{"formula": "CaNi2Zn3", "sg": "P6/mmm", "xc": "r²SCAN", "formation energy [eV per atom]": -0.31}
{"formula": "ZrVF6", "sg": "No. 225", "xc": "r²SCAN", "largest atomic moment [μB]": 2.22, "magnetisation [T]": 0.00, "lead of parallel spins over the best other order [meV per magnetic atom]": -6}
{"formula": "Zr2TaC2", "sg": "C2/c", "xc": "r²SCAN", "shear modulus [GPa]": 130, "Young's modulus [GPa]": 318}
{"formula": "Ba4Nd2Cu6O13", "sg": "Pmmm", "xc": "r²SCAN", "shear modulus [GPa]": 55, "Young's modulus [GPa]": 141}
{"formula": "h-YInO3", "xc": "r²SCAN", "formation energy [eV per atom]": -2.86}
{"formula": "(01-12) PbZnF6 surface", "sg": "No. 148", "xc": "r²SCAN", "ionization energy [eV]": 9.90}
{"formula": "fluorite-type PtSn2", "xc": "r²SCAN+rVV10", "bulk modulus [GPa]": 112}
{"formula": "chalcopyrite BeSiN2", "experimental value": "BeSiN2 (wurtzite, P63mc): density 3.24 g/cm³ (X-ray density)", "xc": "r²SCAN", "density [g/cm³]": 3.25, "cohesive energy [eV/atom]": 5.91}
{"formula": "ZnBeTe2", "sg": "No. 122", "xc": "HSE", "computed least direct gap [eV]": 2.83}
{"formula": "Mg3MnTe4", "sg": "No. 115", "xc": "r²SCAN", "computed band gap [eV]": 2.61}
{"formula": "BaTi5O11", "sg": "No. 14", "xc": "r²SCAN+U", "bulk modulus [GPa]": 141}
{"formula": "La3ScO6", "sg": "No. 148", "xc": "HSE", "Young's modulus in HSE06 [GPa]": 130, "shear modulus in HSE06 [GPa]": 49, "bulk modulus [GPa]": 131.5}
{"formula": "PdSe2I", "sg": "Pmma", "case": "(100) surface", "xc": "r²SCAN+rVV10", "surface energy [J/m²]": 0.29}
{"formula": "powellite (CaMoO4)", "xc": "AFQMC on the volume (against r²SCAN)", "correction by AFQMC to the volume [%]": -0.1}
{"formula": "ZnGaAlO4", "sg": "No. 74", "xc": "r²SCAN", "shear modulus [GPa]": 98, "Young's modulus [GPa]": 253}
{"formula": "G-phase Hf6Co16Si7", "xc": "r²SCAN", "volume [Å³ per atom]": 12.4}